{"formula": "AlO* → Al* + O* on Mo(110)", "xc": "harmonic transition-state theory on rev-vdW-DF2", "remark": "this method missed its lab check on barriers; the saddle has no imaginary mode on a rigid slab", "log10 k_fwd (s⁻¹) at 200 °C": 10.8, "log10 k_fwd (s⁻¹) at 300 °C": 11.1, "log10 k_fwd (s⁻¹) at 400 °C": 11.4, "log10(k_rev/s⁻¹) at 300 °C, per site at unit coverages": 8.8}